Simulation summary

hexagonal CdIn2GeO6 (P-6m2) | r²SCAN | volume: 13 Å³ per atom